Calculations on the reaction WF6 → WF5* + F* at a full inhibitor layer of butanethiol (bound by BuSH → C4H9S* + ½ H2; 6.1 per nm²), less one molecule per cell, on clean (110) surface of tungsten (1.48 nm² cell) with rev-vdW-DF2//r²SCAN+rVV10 (remark: not checked against measurements; the inhibitors move aside, over an unknown barrier; the reference layer relaxed to a lower form) yield a reaction energy (from the separated reactants to the adsorbed products) of -1.94 eV.
Calculations on the reaction MoO2(acac)2 → C10H13MoO6* + H* (by C-H scission, on the surface's metal atoms; MoO2(acac)2 = bis(acetylacetonato)dioxomolybdenum) on clean TiN(100) (1.78 nm² cell) with rev-vdW-DF2//r²SCAN+rVV10 (remark: r2SCAN+rVV10 missed its lab check on barriers; crowded by its periodic images; the adsorbed molecule has a nearly broken bond) yield an activation barrier (from the adsorbed state) of 1.25 eV.
With transition-state theory on r²SCAN+rVV10, we obtain for the reaction Ru(tmm)(CO)3 → C7H5O3Ru* + H* (by C-H scission; Ru(tmm)(CO)3 = tricarbonyl(trimethylenemethane)ruthenium) at a full inhibitor layer of hexafluoroacetylacetone (enol) (bound by Hhfac → C5HO2F6* + ½ H2; 2.5 per nm²) on bare Ru(0001) (1.57 nm² cell, gas at 10 Pa) (remark: not checked against measurements; the inhibitors move aside, over an unknown barrier; with estimated vibrations) a Arrhenius activation energy of the reaction from the adsorbed state (250 °C) of 1.35 eV, a log10 of the prefactor of the reaction from the adsorbed state in s⁻¹ (250 °C) of 12.5, a log10 of the rate constant of the reaction from the adsorbed state in s⁻¹ (250 °C) of -0.5, a log10 of the reverse rate constant in s⁻¹ (250 °C) of 7.3 and a log10 of the reaction probability per collision (250 °C) of -14.4.
With rev-vdW-DF2//r²SCAN+rVV10, we obtain for the reaction C8H18O3P* + H2 → OctPO3H2 + H* at a full inhibitor layer of octylphosphonic acid (bound by OctPO3H2 → PC8H18O3* + ½ H2; 5.4 per nm²) on bare Cu(111) (1.48 nm² cell) (remark: r2SCAN+rVV10 missed its lab check on layers' densities and losses; a higher saddle may lie on the way) a transition-state energy (relative to the separated reactants) of 0.96 eV and a largest barrier from a minimum on the path itself of 0.57 eV.
With transition-state theory on HSE06-D3(BJ)//r²SCAN+rVV10, we obtain for trihydrido(trimethylamine)aluminium adsorbed on a full inhibitor layer of (dimethylamino)trimethylsilane (bound by SiMe3(NMe2) + H* → SiC3H9* + C2H7N; 0.7 per nm²) on methylated amorphous SiO2 (a model of SiOCH), with 2.8 Si-CH3 and 1.4 OH per nm² (1.45 nm² cell) (remark: not checked against measurements; one patch of a glass that a learned potential made; the slab may have a lower form; with estimated vibrations) a Arrhenius activation energy of molecular desorption (250 °C) of 0.48 eV, a log10 of the rate constant of molecular desorption in s⁻¹ (150 °C) of 10.6, a log10 of the rate constant of molecular desorption in s⁻¹ (250 °C) of 11.7 and a log10 of the rate constant of molecular desorption in s⁻¹ (350 °C) of 12.5.
With transition-state theory on optB88-vdW//r²SCAN+rVV10, we obtain for the reaction Ta(NtBu)(NMe2)3 → Ta(NtBu)(NMe2)2* + NMe2* (Ta(NtBu)(NMe2)3 = (tert-butylimido)tris(dimethylamido)tantalum) at a full inhibitor layer of aniline (bound by aniline → C6H6N* + ½ H2; 2.6 per nm²), less one molecule per cell, on clean (110) surface of molybdenum (1.54 nm² cell, gas at 10 Pa) (remark: not checked against measurements; from a constrained structure, not a true saddle; with estimated vibrations) a log10 of the reverse rate constant in s⁻¹ (250 °C) of 2.2.
With transition-state theory on rev-vdW-DF2//r²SCAN+rVV10, we obtain for the reaction O-H* + MoO2Cl2 → O-MoO2Cl* + HCl at a full inhibitor layer of butylsilane (bound by SiH3(nBu) + H* → SiC4H11* + H2; 2.7 per nm²) on amorphous Al<sub>2</sub>O<sub>3</sub> with 7.2×10¹⁴ OH/cm² (1.11 nm² cell, gas at 10 Pa) (remark: not checked against measurements; one patch of a glass that a learned potential made; the slab has a lower form; with estimated vibrations) a log10 of the net rate per site in s⁻¹, ignoring competing reactions (250 °C) of 1.6, a log10 of the net rate per site in s⁻¹, ignoring competing reactions (400 °C) of 1.0 and a log10 of the net rate per site in s⁻¹, ignoring competing reactions (550 °C) of 0.6.
With transition-state theory on optB88-vdW//r²SCAN+rVV10, we obtain for the reaction [C8H11O2Si]* + HfCp(NMe2)3 → NMe2* + [C8H11O2Si]Hf(C5H5)(NMe2)2* (HfCp(NMe2)3 = (cyclopentadienyl)tris(dimethylamido)hafnium) at a full inhibitor layer of trimethoxy(phenyl)silane (bound by SiPh(OMe)3 + H* → SiC8H11O2* + CH4O; 2.5 per nm²) on amorphous HfO2 with 6.7 OH per nm² (1.19 nm² cell, gas at 10 Pa) (remark: not checked against measurements; from a constrained structure, not a true saddle; one patch of a glass that a learned potential made; with estimated vibrations) a Arrhenius activation energy of the reaction from the adsorbed state (250 °C) of 4.11 eV, a log10 of the rate constant of the reaction from the adsorbed state in s⁻¹ (250 °C) of -31.5 and a log10 of the reaction probability per collision (250 °C) of -41.4.